Simulation summary

GFN1-xTB (tight binding) run on Ge5Si (P-3m1) finished: volume = 24 Å^3/atom
SevenNet-0 (machine-learned potential) run on Sn2GeSiO8 (Cmm2), -2.4% biaxial strain in the (010) plane finished: volume = 10 Å^3/atom